{"compound": "BaB2Se4", "space_group": "#9", "system": "B vacancy, on the 4a site, fractional coordinates 0.31, 0.14, 0.59", "method": "DFT-HSE06", "(2-/-) level relative to the valence band maximum [eV]": 2.24, "(2-/-) level's depth below the conduction band minimum [eV]": 0.68, "(3-/2-) level relative to the valence band maximum [eV]": 2.28, "(3-/2-) level's depth below the conduction band minimum [eV]": 0.65}
{"compound": "CaB4O7", "space_group": "#31", "system": "Si incorporated on the B sublattice, 4b position, fractional coordinates 0.12, 0.67, 0.49, optimal growth conditions for forming the defect", "method": "r2SCAN with HSE06 band edges", "formation energy (charge +1, Fermi level at VBM) [eV]": -2.56, "formation energy (charge 0, Fermi level at VBM) [eV]": 4.08, "formation energy (charge -1, Fermi level at VBM) [eV]": 9.60, "formation energy (charge -2, Fermi level at VBM) [eV]": 17.56, "formation energy (charge -3, Fermi level at VBM) [eV]": 23.77}
{"compound": "YAgSe2", "space_group": "#19", "system": "Mg incorporated on the Y sublattice, optimal growth conditions for forming the defect", "method": "r2SCAN with HSE06 band edges", "formation energy (charge 0, Fermi level at VBM) [eV]": 0.90, "formation energy (charge -1, Fermi level at VBM) [eV]": 0.93}
{"compound": "BiMnCl6", "space_group": "#5", "method": "r2SCAN+U+rVV10", "exfoliation energy [meV Å⁻²]": 11.5, "energy cost per atom of exfoliating a layer [meV per atom]": 54, "monolayer IP [eV]": 7.60}
{"compound": "CdSe", "space_group": "#186", "system": "Se interstitial", "method": "r2SCAN+rVV10 with HSE06 band edges", "zero-phonon line for electron capture in charge state +1 [eV]": 1.20, "structural relaxation energy after a defect of charge +1 captures an electron [eV]": 0.28, "average phonon energy for electron capture in charge state +1 [meV]": 20, "lower bound on the Huang–Rhys factor S for electron capture in charge state +1": 14.0, "classical electron capture barrier ΔE_b (initial charge +1) [eV]": 0.76, "PL peak position for radiative electron capture by the +1 charge state [eV]": 0.92}
{"compound": "HoCoGa (101) surface", "space_group": "#62", "system": "terminated by Ho over Ga", "method": "DFT-r2SCAN", "E_surf [J m⁻²]": 1.22}
{"compound": "SrAl2Sb2O7", "space_group": "#155", "system": "Te incorporated on the Sb sublattice, optimal growth conditions for forming the defect", "method": "r2SCAN with HSE06 band edges", "formation energy with the Fermi level at midgap [eV]": 1.64}
{"compound": "cubic Laves phase TiCo2", "system": "dilute Si dopant", "method": "DFT-r2SCAN", "remark": "it replaces Co", "solution enthalpy at the solid solubility limit [eV]": 0.54, "volume difference relative to the pure host [Å³ per solute atom]": -0.6}
{"compound": "ziesite (Cu2V2O7)", "system": "neutral O vacancy, Wyckoff site 8f, x = 0.23, y = 0.1, z = 0.86, O-rich chemical potential", "method": "DFT-r2SCAN", "defect formation energy (no ionic relaxation) [eV]": 4.27, "ΔM_tot [μ_B]": 2}
{"compound": "SiGe", "space_group": "F-43m", "system": "Na migration by the interstitial mechanism, ordered zinc-blende, charge +1", "method": "DFT-r2SCAN", "E_mig for 3D diffusion [eV]": 1.10}
{"compound": "theta-Al2O3", "space_group": "C2/m", "system": "vacancy of O next to interstitial H", "method": "DFT-HSE06", "total spin moment for q = +3 [μ_B]": 0, "total spin moment for q = -1 [μ_B]": 0}
{"compound": "Be5Te3Se2", "space_group": "I-4m2", "system": "(001) surface, ending in half a plane of Be over Se, Be and Te, from the bulk band edges", "method": "DFT-r2SCAN", "valence band maximum below the vacuum level [eV]": 5.39}
{"compound": "Zn2Si2AsP3", "space_group": "C2", "system": "Si on Zn's site, in the growth that favours it most", "method": "r2SCAN with HSE06 band edges", "formation energy (charge +2, Fermi level at VBM) [eV]": -0.68, "formation energy (charge +1, Fermi level at VBM) [eV]": 0.57, "formation energy (charge 0, Fermi level at VBM) [eV]": 2.25, "formation energy (charge -1, Fermi level at VBM) [eV]": 4.49, "formation energy (charge -2, Fermi level at VBM) [eV]": 6.96}
{"compound": "Pt5SnSi (112) surface", "space_group": "#123", "system": "terminated by 2 Pt over PtSnSi", "method": "DFT-r2SCAN", "outward shift δz of outer Pt atoms with respect to mid-slab [Å]": -0.13}
{"compound": "TaSiAs", "space_group": "P4/nmm", "system": "(001) surface, ending in As over Ta", "method": "DFT-r2SCAN", "work function φ [eV]": 5.21}
{"compound": "Ga2S3", "space_group": "Imm2", "system": "(010) surface, ending in GaS over S", "method": "DFT-r2SCAN", "occupied surface-state energy relative to the VBM [eV]": 0.10, "isotropic part of the surface stress tensor (positive for tension) [N/m]": 0.8}
{"compound": "Ba5Ti4MoO15 (010) surface", "space_group": "#65", "system": "terminated by a half-occupied layer of O over BaTiO, 2 O and BaMoO", "method": "DFT-r2SCAN", "work function φ [eV]": 3.91}
{"compound": "CaSi(BO3)2", "space_group": "#148", "system": "Li incorporated on the Ca sublattice, optimal growth conditions for forming the defect", "method": "r2SCAN with HSE06 band edges", "remark": "further charges may be stable", "formation energy with the Fermi level at midgap [eV]": 0.00}
{"compound": "SrGdYO4", "space_group": "#62", "system": "substitutionally disordered alloy", "method": "DFT-r2SCAN", "mixing enthalpy ΔH_mix [meV per atom]": 1.0, "regular-solution interaction parameter [eV per shared site]": 0.014, "net spin magnetic moment per atom [Bohr magnetons per atom]": 0.00, "mass density [g/cc]": 6.34, "relative excess volume V^E/V_Vegard [%]": 0.0}
{"compound": "YScS3 (001) surface", "space_group": "#62", "system": "terminated by 2 S over S, from the bulk band edges", "method": "DFT-HSE06", "electron affinity [eV]": 3.83}
{"compound": "Sr2BiV3O11", "space_group": "P-1", "system": "N on O's site, site 2i at 0.47 0.66 0.41", "method": "r2SCAN with HSE06 band edges", "number of unpaired spins in charge state +3": 0.00, "number of unpaired spins in charge state +2": 1, "number of unpaired spins in charge state +1": 0.00, "number of unpaired spins in charge state -1": 0.00}
{"compound": "ScxMo1−xN (x = 0.938)", "space_group": "#225", "system": "substitutionally disordered alloy", "method": "DFT-r2SCAN", "E_f [eV per atom]": -2.08}
{"compound": "rutile TiO2", "space_group": "#136", "system": "oxygen divacancy", "method": "DFT-r2SCAN", "remark": "sensitive to the host's soft mode; v_O–v_O(+4) may not be converged", "pairing energy for (V_O-V_O)•••• from V_O•• + V_O•• (positive = bound) [eV]": 0.07}
{"compound": "HfTe2", "space_group": "#164", "method": "r2SCAN+rVV10", "exfoliation energy [meV Å⁻²]": 19.9, "energy cost per atom of exfoliating a layer [meV per atom]": 91, "single-layer electronic density of states at the Fermi energy [per eV per atom]": 0.14, "band overlap energy of an isolated layer [eV]": 0.04, "work function W of the 2D sheet [eV]": 4.82}
{"compound": "Ba2Ca2Bi2O (100) surface", "space_group": "#139", "system": "terminated by Ba2Ca2Bi2O over Ba2Ca2Bi2O", "method": "r2SCAN+rVV10", "E_surf [J m⁻²]": 1.01}
{"compound": "HfZr3Ru4 (0001) surface", "space_group": "#166", "system": "terminated by a half-occupied layer of Ru over Zr, Ru and Hf and, on the other side, terminated by a half-occupied layer of Ru over Zr, Ru, Zr, Ru and Hf", "method": "DFT-r2SCAN", "averaged surface energy E_surf [J m⁻²]": 2.56, "tensile surface stress averaged over both faces and all in-plane directions [N/m]": 2.8}
{"compound": "PbI2", "space_group": "#156", "method": "r2SCAN+rVV10", "χ (monolayer) [eV]": 3.67, "monolayer thickness between outermost atomic centers [Å]": 3.77, "monolayer strain on release from the crystal [%]": 0.0, "interlayer spacing in the crystal [Å]": 7.06, "shortest interlayer contact distance d_min [Å]": 4.21}
{"compound": "Hf(Mn1−xAlx)2 (x = 0.75)", "space_group": "#194", "system": "substitutionally disordered alloy", "method": "DFT-r2SCAN", "mixing enthalpy ΔH_mix [meV per atom]": -29.5, "regular-solution interaction parameter [eV per shared site]": -0.236, "mass density [g/cc]": 8.07, "relative excess volume V^E/V_Vegard [%]": 0.8}
{"compound": "MnRuO4 (110) surface", "space_group": "#109", "system": "terminated by 2 O over MnRu", "method": "DFT-r2SCAN", "work function φ [eV]": 6.40}
{"compound": "Ba6Te3SeS2", "space_group": "#12", "system": "self-trapped hole polaron", "method": "r2SCAN+rVV10", "polaron stabilization energy [eV]": 0.01, "height of the level above the top of the valence band [eV]": 0.52, "lattice deformation energy [eV]": 0.51}
{"compound": "Sr2TbAlSe5", "space_group": "#36", "system": "F incorporated on the Se sublattice, on the 4a site, fractional coordinates 0, 0.5, 0.91", "method": "r2SCAN+rVV10 with HSE06 band edges", "remark": "4f levels left out", "(0/+) level relative to the valence band maximum [eV]": 2.42, "(0/+) level's depth below the conduction band minimum [eV]": 0.04}
{"compound": "C7H8CuIN2O (010) surface", "space_group": "#2", "system": "terminated by H (out of CH) over 2 H, C, H, CO, C, CNH2, C, C (out of CH) and CH, from the bulk band edges", "method": "DFT-HSE06", "valence band maximum below the vacuum level [eV]": 4.60}